Simulation summary

[LDA] L12 TaCo3 [#221], hafnium-for-cobalt substitution (Hf_Co), 1 in every 24 substituted: density of states N(E) averaged over approximately EF ± 0.4 eV = 1.073 states/eV per atom